First-principles data

compound	symmetry	functional	result
ZnCuBa	C2/m, No. 12	r²SCAN	plasma energy ħω_p 3.25 eV; rms Fermi velocity ⟨v_F²⟩^(1/2) 4.10 ×10⁵ m/s; electrical resistivity times electron MFP 21.5 ×10⁻¹⁶ Ω m²; lowest plasma frequency ω_p 2.18 eV; largest principal value of ω_p 4.30 eV; resistivity scaling figure of merit ρλ for the best axis 13.8 ×10⁻¹⁶ Ω m²
Ga₂Au₅Ge₂	C2/m, No. 12	r²SCAN	CIE 1976 lightness 88; a* -1; CIELAB yellow-blue coordinate b* 4; C* 4
SrCaPt2	P-6m2	r²SCAN	average net Bader charge per Sr atom 1.34 e; average net Bader charge per Ca atom 1.39 e; average net Bader charge per Pt atom -1.37 e
RhRuCa₂Ge₂	P4̄m2, No. 115	r²SCAN	worst-axis resistivity scaling figure of merit ρ_0 × λ 40.0 ×10⁻¹⁶ Ω m²